DFT results

Formula	Space group	System	Functional	Remark	Result
Ge2Si7C	R3m	-	r²SCAN	-	DOS near E_F (about ±0.2 eV) 0.037 states/eV per atom
LaPtGeSi	Cmcm	-	BEEF-vdW	-	DOS near E_F (about ±0.2 eV) 0.357 states/eV per atom
monoclinic CoNbHfGe2	C2/m	-1% biaxial strain in the (001) plane	r²SCAN	-	DOS near E_F (about ±0.2 eV) 0.438 states/eV per atom; strain energy per atom 3.053 meV/atom; mean in-plane normal stress in the tension-positive convention -3.147 GPa
Ru2AgCu5	P3m1	-3% uniaxial strain along [0001]	MS-B86bl	-	DOS near E_F (about ±0.2 eV) 0.764 states/eV per atom; strain energy per atom 10.29 meV/atom; σ_uniaxial (tensile > 0) -7.535 GPa
orthorhombic Pb2InPd2RuMg3	Amm2	on the lattice of Mg3RuPd2InGe2	HISS	doubtful	DOS near E_F (about ±0.2 eV) 0.304 states/eV per atom
monoclinic HfFeNaTe4	Cm	-	r²SCAN	doubtful	DOS near E_F (about ±0.2 eV) 0.331 states/eV per atom; degree of spin polarisation around E_F 45.89 %; maximum atom-resolved spin moment 3.064 μB
NpCo2Si2	I4/mmm	-	optB86b-vdW+SOC	not the ground state	DOS near E_F (about ±0.2 eV) 1.504 states/eV per atom; maximum atom-resolved spin moment 2.837 μB; maximum magnitude of the site-projected orbital moment 2.845 μB
rhombohedral Zr5Si4	R-3m	+2.25% biaxial strain in the (0001) plane	LDA	-	DOS near E_F (about ±0.2 eV) 0.397 states/eV per atom
MgLaNi4	F-43m	-	r²SCAN	-	DOS near E_F (about ±0.2 eV) 0.900 states/eV per atom
tetragonal NiPt2Ta	I4/mmm	-	HSE06	-	DOS near E_F (about ±0.2 eV) 0.304 states/eV per atom; avg. Fermi velocity v_F 6.767 10⁵ m/s; VRH shear modulus G 123.4 GPa; modulus of elasticity (Hill average) 322.9 GPa; energy per atom referenced to the Pmmn structure 1.36 meV/atom; Poisson's ratio (Hill) 0.308
HfCoSi	R-3m	-	PBEsol	-	DOS near E_F (about ±0.2 eV) 0.354 states/eV per atom; VRH shear modulus G 59.44 GPa; modulus of elasticity (Hill average) 158.4 GPa; second-order elastic constant C11 224.8 GPa; second-order elastic constant C12 141.8 GPa; second-order elastic constant C13 121.3 GPa
cubic AuCr3	Pm-3n	on the lattice of V3Au	HSE03	-	DOS near E_F (about ±0.2 eV) 0.335 states/eV per atom; maximum atom-resolved spin moment 2.794 μB
Hf3Mn2Pd	P4/mmm	+2% biaxial strain in the (110) plane	LDA	-	DOS near E_F (about ±0.2 eV) 0.619 states/eV per atom
orthorhombic Al3Fe5	Cmmm	+1.5% uniaxial strain along [001], other dimensions held	HISS	doubtful: the cells may be in different spin or electronic states, so their differences needn't come from the stated change	DOS near E_F (about ±0.2 eV) 0.225 states/eV per atom; degree of spin polarisation around E_F 11.81 %; maximum atom-resolved spin moment 2.880 μB
monoclinic ordered Sr0.5Ca0.5PdCd2Si	C2	-	PBEsol	-	DOS near E_F (about ±0.2 eV) 0.507 states/eV per atom
cubic CuHf3	Pm-3m	-	LDA	doubtful	DOS near E_F (about ±0.2 eV) 1.323 states/eV per atom; avg. Fermi velocity v_F 2.543 10⁵ m/s
tetragonal CrLi2NaO4	I-42m	at 5 GPa	PBEsol	-	DOS near E_F (about ±0.2 eV) 0.495 states/eV per atom; degree of spin polarisation around E_F 100 %; maximum atom-resolved spin moment 0.905 μB
tetragonal SnSc2	P4/nmm	-	HSE06	-	DOS near E_F (about ±0.2 eV) 0.287 states/eV per atom
monoclinic ReMoTiSe6	Cm	-1.2% biaxial strain in the (010) plane	optB88-vdW	-	DOS near E_F (about ±0.2 eV) 0.238 states/eV per atom
NbW7	P4/mmm	+3.6% uniaxial strain along [110], other dimensions held	HSE06	-	DOS near E_F (about ±0.2 eV) 0.284 states/eV per atom; strain energy per atom 33.66 meV/atom; σ_uniaxial (tensile > 0) 17.86 GPa
cubic Co7Fe	Fm-3m	-	PBEsol	-	DOS near E_F (about ±0.2 eV) 1.056 states/eV per atom; degree of spin polarisation around E_F -67.38 %; maximum atom-resolved spin moment 2.482 μB
orthorhombic SnAg3	-	-	PBEsol	-	DOS near E_F (about ±0.2 eV) 0.259 states/eV per atom
MnFeGe	Pmmn	at 8 GPa	rev-vdW-DF2+SOC	-	DOS near E_F (about ±0.2 eV) 0.628 states/eV per atom; maximum atom-resolved spin moment 2.699 μB; maximum magnitude of the site-projected orbital moment 0.059 μB
cubic RhMoTi2	Fm-3m	-	HSE06	-	DOS near E_F (about ±0.2 eV) 0.597 states/eV per atom; avg. Fermi velocity v_F 4.924 10⁵ m/s